First-principles data

r2SCAN+rVV10 run on wurtzite Zn0.67Mg0.33O containing 4.17 at.% strontium relative to total cations, stress-free, one quasi-random Zn30Mg16Sr2O48 cell, single domain (remark: this method missed its lab check) finished: 33 component of the piezoelectric strain tensor d = 18.1 pm/V, 31 component of the piezoelectric strain tensor d = -8.1 pm/V, 15 component of the piezoelectric strain tensor d = -12.0 pm/V, d33,f (clamped film, along c) = 8.45 pm/V
HISS run on 4H-SiC, interstitial tantalum, net spin 0 μB at charge +1 and 1 μB at charge 0 (remark: a lower electronic state was found; such values missed their lab check) finished: reorganisation energy λ for q = +1, starting at the q = 0 equilibrium geometry = 0.57 eV, Huang–Rhys factor in charge state +1, starting from the geometry of charge state 0 = 22, effective phonon frequency ħΩ for charge state +1 in the +1/0 configuration coordinate diagram = 23 meV, reorganisation energy λ for q = 0, starting at the q = +1 equilibrium geometry = 0.49 eV, Huang–Rhys factor in charge state 0, starting from the geometry of charge state +1 = 12, effective phonon frequency ħΩ for charge state 0 in the +1/0 configuration coordinate diagram = 34 meV
a collision-limit estimate on ωB97M(2)//PBE0-D3(BJ) run on gas-phase reaction Ga(Me-amd) → Ga + Me-amd, Me-amd: N,N'-dimethylacetamidinato (remark: not checked against measurements) finished: upper bound on log10(k∞/s⁻¹) at 200 °C = -23.5, upper bound on log10(k∞/s⁻¹) at 300 °C = -16.6, upper bound on log10(k∞/s⁻¹) at 400 °C = -11.7
HSE06 on r2SCAN geometries run on non-crystalline In–Ga–Zn oxide with [In]:[Ga]:[Zn] = 1:3:6, O atom (bonded to 1 In, 1 Ga and 2 Zn; 3.05 Å from the defect) at an O vacancy (charge 0; the missing O was bonded to 1 In, 1 Ga and 1 Zn; nearest metals Ga at 1.7 Å, In at 1.8 Å, Zn at 2.5 Å, Zn at 3.3 Å and Zn at 3.5 Å) (remark: such values missed their lab check; a learned potential made the glass) finished: oxygen-17 quadrupolar coupling C_Q = 4.92 MHz
scalar-relativistic PBE0 run on an isolated pair of neutral Ge and Ba atoms, lowest electronic state found, head-on collision, by centre-of-mass energy (remark: not checked against measurements) finished: distance of closest approach at 1000 eV = 0.667 angstrom, distance of closest approach at 3000 eV = 0.4713 angstrom
r2SCAN+rVV10 + harmonic transition-state theory on rescaled rev-vdW-DF2 geometries and vibrations run on near-surface outward diffusion of atomic H in the Al-terminated Al3Ti(110) slab, 1.4 H atoms/nm², from its most stable site up to 2.15 Å deep to that on the surface, no tunneling (remark: not checked against measurements) finished: log₁₀ k (T = 200 °C, k in s⁻¹) = 10.1, log₁₀ k (T = 300 °C, k in s⁻¹) = 10.6, log₁₀ k (T = 400 °C, k in s⁻¹) = 10.9
r2SCAN+rVV10 run on AlN(0001) with 3/4 ML NH2 and 1/4 ML NH3 on the top-layer Al atoms, dicarbonyl(cyclopentadienyl)(ethyl)ruthenium adsorbed, 1.00 nm² cell (remark: the polar slab has an unscreened field) finished: supercell dipole moment change due to adsorption, positive when the positive end points to the vacuum = 0.07 e Å, ZPVE contribution to the adsorption energy = 0.02 eV, harmonic entropy change of adsorption, ΔS_ads(250 °C, 1 bar) = -187 J/(mol K)
RPBE//rev-vdW-DF2 run on reaction TiBr2(a) → TiBr(a) + Br(a) on Al-terminated γ-TiAl(110) (remark: this method puts whole depositions too far uphill; may include the slab's own magnetism) finished: ΔE of reaction with adsorbates at infinite separation = 0.69 eV
PBEsol run on Au in Fm-3m, Re on Au's site (remark: this method missed its lab check) finished: isotropic elastic dipole (positive for lattice expansion) = -2.3 eV
one-shot HSE06 on r2SCAN+rVV10 orbitals and geometries run on free-standing (101) slab of tetragonal (P42/nmc) ZrO2 with 6 cation layers, indexed on a 3.6 × 3.6 × 5.2 Å cell, bare (remark: not checked against measurements; the k-mesh can miss a band edge) finished: average bulk-based EA of the two surfaces = 2.50 eV
r2SCAN+rVV10 run on Si(110), with one H on each top Si atom, after adsorbing 3.2 HCl per nm², 1.25 nm² cell (remark: a rebuilt layer, which a real surface needn't reach) finished: mean net Bader charge before modification, lifted surface Si atoms bonded to 2 added Cl atoms = 0.67 e, mean Si–Si back-bond length before modification (intact bonds, lifted surface Si bonded to 2 added Cl) = 2.344 angstrom, post-modification mean bond distance of intact back bonds to Si for lifted surface Si coordinated by 2 added Cl = 2.343 angstrom
r2SCAN+rVV10 run on adsorbate-free monoclinic HfO2(-111), reaction HfCl3* → HfCl2* + Cl* (further dissociation; following HfCl4 → HfCl3* + Cl*; the grafted Hf is bonded to two O of the surface), 1.31 nm² cell (remark: the initial surface has a lower form) finished: ΔZPE of reaction = -0.01 eV
r2SCAN-D4//ωB97X-D3(BJ) run on the gas-phase dissociative electron attachment e⁻ + RhHCl → RhH + Cl⁻ (remark: not checked against measurements) finished: thermochemical onset at 0 K = -0.27 eV
r2SCAN-D4//ωB97X-D3(BJ) run on gaseous CrCl2, name: chromium dichloride (remark: not checked against measurements; an electronic state is unsure) finished: vertical IP = 9.49 eV, VDE (anion) = 2.84 eV
a collision-limit estimate on r2SCAN-D4//PBE0-D3(BJ) run on gas-phase reaction Sn(CF3)Cl3 → SnCl3 + CF3 (remark: not checked against measurements) finished: upper bound on log10(k∞/s⁻¹) at 200 °C = -3.9, upper bound on log10(k∞/s⁻¹) at 300 °C = 0.2, upper bound on log10(k∞/s⁻¹) at 400 °C = 3.0
r2SCAN run on amorphous Ga-Zn mixed oxide with a molar Ga-to-Zn ratio of 1:1, Ga atom (bonded to 4 O; 3.74 Å from the defect) at an O vacancy (charge 0; the missing O was bonded to 2 Ga and 1 Zn; nearest metals Zn at 1.6 Å, Ga at 1.6 Å, Ga at 2.7 Å, Zn at 3.7 Å and Ga at 3.7 Å) (remark: such values missed their lab check; a learned potential made the glass) finished: ⁷¹Ga C_Q = -15.7 MHz, asymmetry ηQ of the quadrupole coupling tensor = 0.36
LAK on r2SCAN geometries run on amorphous In-Ga-Zn oxide (In:Ga:Zn = 2:3:1), Ga atom (bonded to 4 O; 3.37 Å from the defect) at an O vacancy holding two H (charge +2; as one H on metal and a hydroxyl; the missing O was bonded to 2 In, 1 Ga and 1 Zn; nearest metals Ga at 1.8 Å, In at 2.2 Å, Zn at 2.5 Å, In at 2.5 Å and In at 3.6 Å) (remark: such values missed their lab check; a learned potential made the glass) finished: ⁷¹Ga C_Q = 12.1 MHz
r2SCAN+rVV10 run on rhombohedral MoS2, sulfur-site tellurium, on the 3a site with 3 Mo neighbours at a mean 2.40 Å finished: Bader charge of the Te atom in charge state 0 = -0.05 e
r2SCAN+rVV10 run on wurtzite AlN with Sc on 33.3% of the cation sites, (0001) film at -1% biaxial strain, one quasi-random Al32Sc16N48 cell finished: (Z*11 + Z*22)/2 of Al, mean, with axis 3 along c = 2.63 e, mean Z*∥(Al), parallel to c = 2.75 e, (Z*11 + Z*22)/2 of Sc, mean, with axis 3 along c = 3.01 e, mean Z*∥(Sc), parallel to c = 3.20 e, (Z*11 + Z*22)/2 of N, mean, with axis 3 along c = -2.76 e, mean Z*∥(N), parallel to c = -2.90 e
RPBE//rev-vdW-DF2 run on dissociation of adsorbed CH3C(CH)O into adsorbed CH3C(C)O and H on Mo(321) finished: activation energy from the adsorbed reactant = 0.45 eV
r2SCAN run on V_N defect in the interface region of Al2O3 on GaN(0001), 4.1 Å into the GaN from interface 1, the Ga face, (0001), of GaN against Al2O3, at a site bonded to 4 Ga (remark: one site in one model; one charge is only metastable; the same calculation in HSE06 missed its lab check) finished: Et − Ev (+3/+2), GaN = -0.06 eV, Et − Ev (+3/+1), GaN = -0.07 eV, Et − Ev (+2/+1), GaN = -0.08 eV, Et − Ev (0/-1), GaN = 2.44 eV
r2SCAN + T-matrix and Boltzmann transport run on zinc-blende ZnSe in #216, zinc-site magnesium, neutral (remark: this method missed its lab check) finished: phonon thermal conductivity at 300 K and a defect density of 1 × 10¹⁷ cm⁻³ = 18.2 W/m·K, lattice thermal conductivity (LTC) with 1 × 10^18 defects/cm^3 at T = 300 K = 18.2 W/m·K, phonon contribution to the thermal conductivity at 300 K with 1 × 10¹⁹ defects per cm³ = 18.0 W/m·K, lattice thermal conductivity (LTC) with 1 × 10^20 defects/cm^3 at T = 300 K = 16.6 W/m·K, lattice part of the thermal conductivity at 300 K with 1 × 10²¹ defects per cm³ = 11.4 W/m·K
r2SCAN run on wurtzite Al0.83Sc0.17N containing 12.5 at.% lanthanum relative to total cations, stress-free, one quasi-random Al34Sc8La6N48 cell, single domain (remark: not checked against measurements) finished: elastic constant C11 = 251 GPa, elastic constant C12 = 132 GPa, elastic constant C13 = 112 GPa, elastic constant C33 = 236 GPa, elastic constant C44 = 78 GPa
HSE06 ΔSCF on r2SCAN+rVV10 geometries run on InGaZnO4 (amorphous, bare surface), surface Zn atom (bonded to 4 O; 1.6 Å below the adsorbate-free surface's top heavy atom) beside intact adsorbed SiH(NMe2)3, coverage 0.86 per nm² (remark: its lab check passed, but had no case like this; one small patch, and a learned potential made the glass; its calibration, in a metal, may not carry over; at best metastable, as a reacted form is lower; a bond of the surface opens) finished: Zn 2p3/2 binding energy (referenced to the vacuum level of the adsorbate-free surface, calibrated to one measured line) = 1027.44 eV